Simulation summary

gas-phase OA reaction Rh(hfac)(CO) + HI ⟶ RhH(hfac)I(CO), hfac: hexafluoroacetylacetonate / ωB97M-V//ωB97X-D3(BJ) (remark: this method missed its lab check on transition metals' reaction enthalpies) / heat of reaction ΔH at 298 K: -144.2 kJ/mol / Gibbs free energy change for the reaction at 100 °C and 1 bar: -88.2 kJ/mol / Gibbs free energy change for the reaction at 200 °C and 1 bar: -72.6 kJ/mol / Gibbs free energy change for the reaction at 300 °C and 1 bar: -57.1 kJ/mol / Gibbs free energy change for the reaction at 400 °C and 1 bar: -41.6 kJ/mol
layered hexagonal AlN co-doped with 8.33 cat% Li and 16.7 cat% Si, held flat, stress-free, one quasi-random Al36Si8Li4N48 cell / DFT-LDA (remark: not checked against measurements) / E − Ewz: 212.3 meV per formula unit
reaction AlF* → Al* + F* on Al-terminated D023-ZrAl3(110) / r²SCAN+rVV10//rev-vdW-DF2 (remark: this method puts whole depositions too far uphill) / reaction energy E_rxn, non-interacting separate adsorbates: -0.26 eV
conversion of the ring species cyclo[CH2CH2CH2CH2CH]* to cyclo[CH2CH2CH2CHCH]* with release of H* onto Ir(100) / r²SCAN+rVV10//rev-vdW-DF2 (remark: not checked against measurements) / reaction energy E_rxn, non-interacting separate adsorbates: -0.79 eV